DFT results

A C self-interstitial neighboring a substitutional Mg dopant in cubic diamond (C) (charge state -2, C1 symmetry, close to Cs) was studied in r2SCAN (remark: the defect has a further local mode, which wasn't calculated), where its average C–C bond length over 2 bonds to the defect C equals 1.534 angstrom and its net spin magnetic moment equals 0 Bohr magnetons.